Relaxed structures from a DFT study of the gas-phase oxidative addition Ir(hfac)(CO)2 + H2O → IrH(hfac)(OH)(CO)2; hfac: hexafluoroacetylacetonate

They can include metastable forms and fragments. Learned potentials proposed many of the starting structures.

A free molecule (7 C, 6 F, 3 H, 1 Ir and 5 O atoms, singlet), relaxed in ωB97X-D3(BJ):
22
pbc="F F F"
Ir 1.723 0.725 0.279
C 3.344 0.736 -0.656
O 4.335 0.702 -1.207
C 1.428 2.604 0.065
O 1.256 3.722 -0.02
H 2.539 1.032 1.58
O 1.871 -1.235 0.538
H 2.27 -1.447 1.387
O 0.527 0.098 -1.416
C -0.586 -0.453 -1.287
C -1.367 -0.604 -0.125
H -2.317 -1.127 -0.205
C -1.007 -0.076 1.109
O 0.034 0.56 1.45
C -1.992 -0.216 2.292
F -3.089 -0.918 1.971
F -2.386 1.001 2.702
F -1.392 -0.831 3.32
C -1.166 -0.962 -2.63
F -0.244 -1.65 -3.31
F -2.237 -1.753 -2.462
F -1.543 0.091 -3.377
